First-principles data

DFT-HSE06 run on monoclinic Ag5Sn in C2, monoclinic, ε_biax = -2% in the (100) plane (remark: doubtful: this method may have relaxed the cell to another structure than the given one) finished: DOS within ~0.2 eV of E_F = 0.218 states/eV per atom, elastic strain energy = 5.172 meV atom⁻¹, mean in-plane stress (negative in compression) = -2.435 GPa
r2SCAN+SOC run on orthorhombic V2TaNbC4 in Pmmm, orthorhombic finished: DOS within ~0.2 eV of E_F = 0.495 states/eV per atom
DFT-r2SCAN run on Ca2N2Cl in C2/c finished: DOS within ~0.2 eV of E_F = 0.315 states/eV per atom, polycrystalline shear modulus in the Voigt-Reuss-Hill approximation = 31.40 GPa, Hill-averaged Young's modulus = 79.42 GPa, Poisson's ratio (Voigt–Reuss–Hill average) = 0.265, longitudinal wave velocity of the polycrystalline aggregate = 5.896 km/s, shear sound speed (polycrystalline) = 3.335 km/s
DFT-r2SCAN run on half-Heusler ErPdBi finished: DOS within ~0.2 eV of E_F = 2.537 states/eV per atom, mean Fermi speed = 0.430 10⁵ m/s, spin polarisation in the vicinity of the Fermi level = -95.89 %, largest atomic spin magnetic moment = 2.817 μ_B
HLE17 run on trigonal TaWS2Se2 in P3m1, trigonal, +3% (0001) biaxial strain, out-of-plane dimension fixed finished: DOS within ~0.2 eV of E_F = 0.533 states/eV per atom
DFT-PBEsol run on Mg2Ni4AsP3 in Amm2, +5.4% shear strain between [100] and [001] finished: DOS within ~0.2 eV of E_F = 0.426 states/eV per atom, elastic strain energy = 3.854 meV atom⁻¹, shearing stress (τ) = 1.708 GPa
DFT-r2SCAN run on MoRu3Al2 in P4/mmm, on the lattice of MoRu3Si2 finished: DOS within ~0.2 eV of E_F = 0.614 states/eV per atom
DFT-r2SCAN run on Al3Cu2 in I4/mmm, at 4 GPa finished: DOS within ~0.2 eV of E_F = 0.319 states/eV per atom
HISS run on NbCu in P2/m finished: DOS within ~0.2 eV of E_F = 0.627 states/eV per atom
DFT-PBEsol run on cubic Sc2AgSn in Fm-3m, cubic, at the lattice parameters of Y2AgSn finished: DOS within ~0.2 eV of E_F = 1.228 states/eV per atom, mean Fermi speed = 1.833 10⁵ m/s
SCAN run on CsCl-type nickel monoaluminide finished: DOS within ~0.2 eV of E_F = 0.402 states/eV per atom, mean Fermi speed = 7.182 10⁵ m/s
TM run on tetragonal W2MoAl in P42/mmc, tetragonal finished: DOS within ~0.2 eV of E_F = 0.426 states/eV per atom
DFT-r2SCAN run on BaNiGe in P4/nmm, on the lattice of CaNiGe finished: DOS within ~0.2 eV of E_F = 0.828 states/eV per atom, isotropically averaged Drude plasma energy = 4.129 eV, intraband plasma energy for polarisation parallel to the basal plane = 4.668 eV, direction-averaged resistivity scaling figure of merit (ρ_0λ) = 11.14 10⁻¹⁶ Ω m², ρ_0λ within the basal plane = 8.822 10⁻¹⁶ Ω m², out-of-plane (c-axis) ρλ product = 23.50 10⁻¹⁶ Ω m²
DFT-HSE06 run on rhombohedral BaCaAuGa in R3m, rhombohedral finished: DOS within ~0.2 eV of E_F = 0.537 states/eV per atom
HSEsol run on tetragonal LiAgAl2 in P4/mmm, tetragonal finished: DOS within ~0.2 eV of E_F = 0.270 states/eV per atom, mean Fermi speed = 8.053 10⁵ m/s
DFT-r2SCAN run on orthorhombic NbW in Amm2, orthorhombic (remark: doubtful) finished: DOS within ~0.2 eV of E_F = 0.660 states/eV per atom
DFT-PBEsol run on tetragonal Co2PtNi in I4/mmm, tetragonal finished: DOS within ~0.2 eV of E_F = 1.089 states/eV per atom, mean Fermi speed = 3.080 10⁵ m/s, spin polarisation in the vicinity of the Fermi level = -68.19 %, polycrystalline shear modulus in the Voigt-Reuss-Hill approximation = 114.6 GPa, Hill-averaged Young's modulus = 297.1 GPa, C11 = 340.0 GPa
r2SCAN+SOC run on hexagonal Ti2ZrMoN4 in P-6m2, hexagonal finished: DOS within ~0.2 eV of E_F = 0.729 states/eV per atom
WC run on tetragonal YCu4Ga2 in I4/mmm, tetragonal, at the lattice parameters of YCu4Al2 finished: DOS within ~0.2 eV of E_F = 0.342 states/eV per atom
optB88-vdW run on monoclinic PdNb2Se6 in C2/m, monoclinic, at the lattice parameters of PdNb2S6 finished: DOS within ~0.2 eV of E_F = 0.223 states/eV per atom
DFT-r2SCAN run on hexagonal BaCdCu in P-6m2, hexagonal finished: DOS within ~0.2 eV of E_F = 0.674 states/eV per atom, mean Fermi speed = 5.303 10⁵ m/s, isotropically averaged Drude plasma energy = 4.692 eV, intraband plasma energy for polarisation parallel to the basal plane = 5.076 eV, c-axis Drude plasma frequency = 3.808 eV, direction-averaged resistivity scaling figure of merit (ρ_0λ) = 15.27 10⁻¹⁶ Ω m²
DFT-r2SCAN run on BaIn2H2 in P-3m1 finished: DOS within ~0.2 eV of E_F = 0.043 states/eV per atom
DFT-HSE06 run on monoclinic Mg2AgZn2Hg in C2/m, monoclinic, ε_biax = +1.5% in the (001) plane finished: DOS within ~0.2 eV of E_F = 0.236 states/eV per atom, mean in-plane stress (negative in compression) = 2.068 GPa
MS-PBEl run on trigonal HfNbGaC in P-3m1, trigonal finished: DOS within ~0.2 eV of E_F = 0.279 states/eV per atom